Simulation summary

In the lab, WSe2 (P63/mmc) shows a density of 9.2 g/cm³. Within vdW-DF-cx, 2H-WSe2 (P63/mmc) is found to have a ρ of 9.38 g/cc and a signed distance to the hull of all other phases (positive above) of -564 meV/atom. Cs3TiTe3 (C2/m) was studied in r2SCAN+rVV10, where its ρ equals 4.41 g/cc, its signed distance to the hull of all other phases (positive above) equals -1 meV/atom and its cohesive energy of the solid equals 3.30 eV per atom. Within r2SCAN+rVV10, Bi3GeS6 (Cmc21) is found to have a ρ of 5.91 g/cc, a signed distance to the hull of all other phases (positive above) of 98 meV/atom, a cohesive energy of the solid of 3.33 eV per atom and a DOS(EF) of 0.42 per eV per atom. TaFe4Ir (P3m1) was studied in r2SCAN, where its ρ equals 12.39 g/cc, its signed distance to the hull of all other phases (positive above) equals 53 meV/atom, its cohesive energy of the solid equals 5.79 eV per atom and its DOS(EF) equals 0.49 per eV per atom. Li4Ni2Si3O10 (C2/c) was studied in r2SCAN+U, where its ρ equals 3.21 g/cc and its signed distance to the hull of all other phases (positive above) equals 44 meV/atom. SrSiN2 (P21/c) was studied in r2SCAN, where its ρ equals 4.33 g/cc, its signed distance to the hull of all other phases (positive above) equals -90 meV/atom and its cohesive energy of the solid equals 5.40 eV per atom. SrAu2Sn2 (P4/nmm) was studied in r2SCAN, where its ρ equals 9.48 g/cc, its signed distance to the hull of all other phases (positive above) equals -31 meV/atom, its cohesive energy of the solid equals 3.62 eV per atom and its DOS(EF) equals 0.36 per eV per atom. Within r2SCAN+rVV10, Cd2GaBi5 (Cm) is found to have a ρ of 9.48 g/cc, a signed distance to the hull of all other phases (positive above) of 108 meV/atom, a cohesive energy of the solid of 2.20 eV per atom and a DOS(EF) of 0.32 per eV per atom. NaLi2Bi (P-3m1) was studied in r2SCAN+rVV10, where its ρ equals 4.29 g/cc and its cohesive energy of the solid equals 2.31 eV per atom. Within r2SCAN, Rh34CS30 (Pm-3m) (ISPIN = 1) is found to have a ρ of 7.54 g/cc, a cohesive energy of the solid of 4.82 eV per atom and a DOS(EF) of 0.405 per eV per atom. Sc16RhAl47 (I4/mmm) was studied in r2SCAN, where its ρ equals 3.19 g/cc, its signed distance to the hull of all other phases (positive above) equals 11 meV/atom, its cohesive energy of the solid equals 4.23 eV per atom and its DOS(EF) equals 0.30 per eV per atom. Na2ZrTe3 (C2/m) was studied in r2SCAN+rVV10, where its ρ equals 4.89 g/cc, its signed distance to the hull of all other phases (positive above) equals -47 meV/atom and its cohesive energy of the solid equals 3.75 eV per atom. Within r2SCAN+rVV10, Hg4SiSe6 (Cc) is found to have a ρ of 7.49 g/cc, a signed distance to the hull of all other phases (positive above) of 6 meV/atom and a cohesive energy of the solid of 2.50 eV per atom. SrMn2F6 (P-31m) was studied in r2SCAN+U+rVV10, where its ρ equals 3.82 g/cc and its signed distance to the hull of all other phases (positive above) equals 46 meV/atom. Experimentally, Nb3Sn (Pm-3n) has a density of 8.95 g/cm³ (Cr3Si type). cubic Nb3Sn was studied in r2SCAN, where its ρ equals 8.85 g/cc, its cohesive energy of the solid equals 5.87 eV per atom and its DOS(EF) equals 1.378 per eV per atom. Within r2SCAN+U+rVV10, alpha-CuV2O6 (P-1) is found to have a ρ of 4.51 g/cc and a signed distance to the hull of all other phases (positive above) of -18 meV/atom. LaRh3PtB (P6/mmm) was studied in r2SCAN, where its ρ equals 11.39 g/cc, its signed distance to the hull of all other phases (positive above) equals -7 meV/atom, its cohesive energy of the solid equals 6.05 eV per atom and its DOS(EF) equals 0.80 per eV per atom. Within r2SCAN, Ba5MgIr4O18 (P1) is found to have a ρ of 6.98 g/cc, a signed distance to the hull of all other phases (positive above) of 80 meV/atom and a cohesive energy of the solid of 5.08 eV per atom. Within r2SCAN, Cd3Zn12MnSe16 (I-43m) is found to have a ρ of 5.29 g/cc, a signed distance to the hull of all other phases (positive above) of 14 meV/atom and a cohesive energy of the solid of 2.84 eV per atom. LaCuCdP2 (P3m1) was studied in r2SCAN, where its ρ equals 5.85 g/cc, its signed distance to the hull of all other phases (positive above) equals 5 meV/atom and its cohesive energy of the solid equals 3.97 eV per atom. Experimentally, HgWO4 (C2/c) has a density of 9.212 g/cm³ (monoclinic). HgWO4 (C2/c) was studied in r2SCAN+rVV10, where its ρ equals 9.31 g/cc, its signed distance to the hull of all other phases (positive above) equals -35 meV/atom and its cohesive energy of the solid equals 5.16 eV per atom. Within r2SCAN, Sm6NpO12 (R-3) is found to have a ρ of 7.74 g/cc and a signed distance to the hull of all other phases (positive above) of -94 meV/atom. double perovskite La2ZnTiO6 was studied in r2SCAN, where its ρ equals 6.54 g/cc, its signed distance to the hull of all other phases (positive above) equals -2 meV/atom and its cohesive energy of the solid equals 6.37 eV per atom. SrZnBi2 (I4/mmm) was studied in revTPSS, where its ρ equals 8.29 g/cc and its DOS(EF) equals 0.27 per eV per atom. ZnInGeAs3 (Cm) was studied in r2SCAN, where its ρ equals 5.40 g/cc, its signed distance to the hull of all other phases (positive above) equals 26 meV/atom, its cohesive energy of the solid equals 2.98 eV per atom and its DOS(EF) equals 0.00 per eV per atom. Within r2SCAN, TiMoN2 (P63/mmc) is found to have a ρ of 7.33 g/cc, a cohesive energy of the solid of 6.01 eV per atom and a DOS(EF) of 0.689 per eV per atom. pyrochlore Eu2Mo2O7 was studied in r2SCAN, where its ρ equals 7.07 g/cc, its signed distance to the hull of all other phases (positive above) equals 18 meV/atom, its cohesive energy of the solid equals 5.91 eV per atom and its DOS(EF) equals 1.08 per eV per atom. Within r2SCAN, Ga3Ti9N6H (P-31m) (ISPIN = 1) is found to have a ρ of 5.64 g/cc, a cohesive energy of the solid of 5.73 eV per atom and a DOS(EF) of 0.43 per eV per atom. SrCaYBiO6 (P-1) was studied in r2SCAN, where its ρ equals 6.04 g/cc, its signed distance to the hull of all other phases (positive above) equals 3 meV/atom and its cohesive energy of the solid equals 5.40 eV per atom. Within PBEsol, cubic perovskite SrVO3 is found to have a ρ of 5.60 g/cc, a signed distance to the hull of all other phases (positive above) of -47 meV/atom and a DOS(EF) of 0.31 per eV per atom. Sc4SbS2 (Cmcm) was studied in r2SCAN+rVV10, where its ρ equals 4.29 g/cc, its signed distance to the hull of all other phases (positive above) equals 17 meV/atom, its cohesive energy of the solid equals 5.30 eV per atom and its DOS(EF) equals 0.37 per eV per atom. Within r2SCAN+rVV10, TbAgGa2 (Pnma) is found to have a ρ of 8.94 g/cc, a signed distance to the hull of all other phases (positive above) of 11 meV/atom and a DOS(EF) of 0.09 per eV per atom.